Ga vacancy with added 3 H near the interface of SiO2 on the polar faces of GaN, 3.3 Å from the SiO2/Ga-face GaN(0001) interface (interface 1), on the GaN side | HSE06 (remark: one site in one model; not checked against measurements) | binding energy (positive if bound) relative to 3 separate atoms of interstitial H 4.8 Å into the GaN (Fermi level at mid-gap of GaN): 9.50 eV | binding energy (positive if bound) relative to 3 separate atoms of interstitial H 4.8 Å into the GaN (Fermi level at the CBM of GaN): 7.87 eV